DFT results

| Crystal | Symmetry | Method | E_f [eV/atom] |
|---|---|---|---|
| In7P6As | Imm2 | DFT-PBE | -0.24 |